DFT results

At the PBE+D3 level, β-Ge3N4 (remark: doubtful: it includes the strain energy of another functional's geometry) shows a formation energy of -0.1 eV atom⁻¹. In the lab, Ge3N4 (phase not stated) shows a formation enthalpy of -65.3 kJ/mol (298 K).